## the reaction AlFI* → AlI* + F* on Al/Ni-terminated NiAl(110)
RPBE//rev-vdW-DF2 results
remark: this method puts whole depositions too far uphill
reaction energy for separately adsorbed reactants and products: 0.63 eV

## the reaction AlH3(N(CH3)3)* → AlH3* + N(CH3)3* on Al/Rh-terminated RhAl(110)
harmonic transition-state theory on rev-vdW-DF2 results
remark: this method missed its lab check on barriers; it probably has a faster way to split
lg(k$_{fwd}$/s⁻¹) at 200 °C: 5.1
lg(k$_{fwd}$/s⁻¹) at 300 °C: 6.7
lg(k$_{fwd}$/s⁻¹) at 400 °C: 7.8
base-10 logarithm of the per-site reverse rate constant in s⁻¹ at 300 °C and unit coverages: 8.3
log10 of the reaction probability per incident gas molecule at 300 °C: 0.0

## ScIr$_{3}$Si$_{7}$ (space group R-3c, No. 167), r2SCAN-relaxed structure
PBEsol results
remark: its Fermi surface is small, so slight doping could change this greatly
v$_{F}$ (Fermi-surface average): 2.83 ×10⁵ m/s

## removal of one neutral chlorine atom from gaseous GeF$_{3}$Cl⁻ to leave GeF$_{3}$⁻
ωB97M-V//ωB97X-D3(BJ) results
remark: not checked against measurements
dissociation energy (T = 0 K): 1.88 eV